DFT results

MgAl2ZrO6 (P4/mmm)
functional: DFT-PBEsol
remark: without LO-TO splitting
highest phonon wavenumber at q = 0 (without LO–TO splitting): 868 1/cm

trigonal ordered Sn₀.₅Ge₀.₂₅Si₀.₂₅ (P3m1)
functional: DFT (LDA)
remark: doubtful
C44: 31.71 GPa
Poisson's ratio (Voigt–Reuss–Hill average): 0.242
empirically estimated Vickers hardness: 5.758 GPa
polycrystalline longitudinal sound velocity: 4.597 km s⁻¹
aggregate shear-wave velocity VS: 2.683 km s⁻¹
Debye temperature ΘD from the average sound velocity: 297.2 K